r2SCAN+rVV10 predicts that C$_{10}$H$_8$CdCl$_2$N$_2$ (C2/c) has an electrons per atom (filled shells, C 2p) of 2.8, a band centre from the valence band top (filled shells, C 2p) of -4.68 eV, an electrons per atom (filled shells, Cl 3p) of 5.7 and a band centre from the valence band top (filled shells, Cl 3p) of -1.07 eV. r2SCAN+U predicts that Ni$_3$FeSn$_2$(PO$_4$)$_6$ (R3) has an electrons per atom (filled shells, Sn 5p) of 0.9, a band centre from the Fermi level (filled shells, Sn 5p) of -6.23 eV, an electrons per atom (filled shells, P 3p) of 1.0, a band centre from the Fermi level (filled shells, P 3p) of -5.44 eV, an electrons per atom (filled shells, O 2p) of 5.1 and a band centre from the Fermi level (filled shells, O 2p) of -3.34 eV. r2SCAN gives D022 Pd$_3$Tl an electrons per atom (filled shells, Pd 4d) of 9.4, a band centre from the Fermi level (filled shells, Pd 4d) of -2.43 eV, an electrons per atom (filled shells, Tl 6s) of 1.3, a band centre from the Fermi level (filled shells, Tl 6s) of -7.22 eV, an electrons per atom (filled shells, Tl 6p) of 1.9 and a band centre from the Fermi level (filled shells, Tl 6p) of -3.45 eV. r2SCAN predicts that CrMnNi2 (I-4m2) has an electrons per atom (filled shells, Cr 3d) of 5.1, a band centre from the Fermi level (filled shells, Cr 3d) of -2.31 eV, an electrons per atom (filled shells, Mn 3d) of 5.7, a band centre from the Fermi level (filled shells, Mn 3d) of -2.76 eV, an electrons per atom (filled shells, Ni 3d) of 8.8 and a band centre from the Fermi level (filled shells, Ni 3d) of -2.12 eV. r2SCAN predicts that CaPdPtGa$_2$ (P4/nmm) has an electrons per atom (filled shells, Pd 4d) of 9.3, a band centre from the Fermi level (filled shells, Pd 4d) of -3.56 eV, an electrons per atom (filled shells, Pt 5d) of 9.1, a band centre from the Fermi level (filled shells, Pt 5d) of -3.76 eV, an electrons per atom (filled shells, Ga 4s) of 1.3 and a band centre from the Fermi level (filled shells, Ga 4s) of -6.76 eV. r2SCAN gives Ca$_2$Ir$_2$Ga$_3$Sn (Cm) an electrons per atom (filled shells, Ir 5d) of 8.3, a band centre from the Fermi level (filled shells, Ir 5d) of -2.63 eV, an electrons per atom (filled shells, Ga 4s) of 1.3, a band centre from the Fermi level (filled shells, Ga 4s) of -6.51 eV, an electrons per atom (filled shells, Ga 4p) of 2.3 and a band centre from the Fermi level (filled shells, Ga 4p) of -3.08 eV. r2SCAN+U predicts that Ho2Cu(SO4)2(TeO3)2 (P-1) has an electrons per atom (filled shells, Ho 5d) of 1.1, a band centre from the valence band top (filled shells, Ho 5d) of -3.64 eV, an electrons per atom (filled shells, Cu 3d) of 9.2, a band centre from the valence band top (filled shells, Cu 3d) of -2.90 eV, an electrons per atom (filled shells, Te 5s) of 1.4 and a band centre from the valence band top (filled shells, Te 5s) of -7.82 eV. r2SCAN gives MgAg$_5$ (P-62m) an electrons per atom (filled shells, Ag 4d) of 9.9 and a band centre from the Fermi level (filled shells, Ag 4d) of -4.94 eV. r2SCAN predicts that Co$_2$Sn$_3$Te$_3$ (R-3) has an electrons per atom (filled shells, Te 5s) of 1.8, a band centre from the valence band top (filled shells, Te 5s) of -11.53 eV, an electrons per atom (filled shells, Te 5p) of 4.2 and a band centre from the valence band top (filled shells, Te 5p) of -3.20 eV. r2SCAN gives Y2Rh4Ga3Ge (P-4m2) an electrons per atom (filled shells, Ga 4p) of 2.1, a band centre from the Fermi level (filled shells, Ga 4p) of -3.10 eV, an electrons per atom (filled shells, Ge 4s) of 1.3, a band centre from the Fermi level (filled shells, Ge 4s) of -9.32 eV, an electrons per atom (filled shells, Ge 4p) of 2.7 and a band centre from the Fermi level (filled shells, Ge 4p) of -3.66 eV. r2SCAN predicts that YRuIrB$_2$ (I-4m2) has an electrons per atom (filled shells, B 2p) of 2.4 and a band centre from the Fermi level (filled shells, B 2p) of -3.93 eV. r2SCAN+rVV10 predicts that LiTl$_3$In$_2$I$_6$ (C2/m) has an electrons per atom (filled shells, I 5p) of 5.3 and a band centre from the valence band top (filled shells, I 5p) of -2.23 eV. r2SCAN predicts that LaRh$_2$PtB (P4/mmm) has an electrons per atom (filled shells, Pt 5d) of 8.8, a band centre from the Fermi level (filled shells, Pt 5d) of -4.28 eV, an electrons per atom (filled shells, B 2p) of 2.4 and a band centre from the Fermi level (filled shells, B 2p) of -5.07 eV. r2SCAN predicts that NiB (nickel monoboride) (Pnma) has an electrons per atom (filled shells, Ni 3d) of 8.7, a band centre from the Fermi level (filled shells, Ni 3d) of -2.91 eV, an electrons per atom (filled shells, B 2p) of 2.7 and a band centre from the Fermi level (filled shells, B 2p) of -5.91 eV. r2SCAN gives LaAgAuIn (F-43m) an electrons per atom (filled shells, Au 5d) of 9.6, a band centre from the Fermi level (filled shells, Au 5d) of -4.51 eV, an electrons per atom (filled shells, In 5s) of 1.3, a band centre from the Fermi level (filled shells, In 5s) of -5.44 eV, an electrons per atom (filled shells, In 5p) of 2.3 and a band centre from the Fermi level (filled shells, In 5p) of -2.19 eV. r2SCAN+rVV10 gives Sr$_4$GeAs$_4$ (P4$_2$/nmc) an electrons per atom (filled shells, Ge 4s) of 1.3, a band centre from the valence band top (filled shells, Ge 4s) of -9.58 eV, an electrons per atom (filled shells, Ge 4p) of 2.6, an electrons per atom (filled shells, As 4s) of 1.7, a band centre from the valence band top (filled shells, As 4s) of -9.79 eV and an electrons per atom (filled shells, As 4p) of 4.5.